Crystal, Symmetry, Method, Result
Ca2NiSi3, "Fmmm, no. 69", DFT (r2SCAN), average imaginary part of the interband relative permittivity (800–2500 nm) 19
K2LiRhH6, "P-3m1, no. 164", DFT (r2SCAN), mh* (∥ c) 45 mₑ
AcAlNpO6, P312, DFT (r2SCAN), ab-plane effective electron mass 8.2 mₑ; effective mass of electrons along the crystallographic c axis 26 mₑ
Zr2Co4P3, "P-62m, no. 189", DFT (r2SCAN), ⟨V_Bader⟩(Zr) 12.4 Å³; ⟨V_Bader⟩(Co) 11.2 Å³; ⟨V_Bader⟩(P) 14.9 Å³